| compound | symmetry | functional | result |
|---|---|---|---|
| MoReSe4 | P-6m2 | LDA | near-Fermi-level density of states (DOS, window half-width ≈ 0.2 eV) 0.553 states/eV per atom |
| ClCuMgP | P4/mmm | PET-OMat-S (machine-learned potential) | lowest optical-branch frequency at the BZ center (negative for an imaginary mode) 64.13 cm-1 |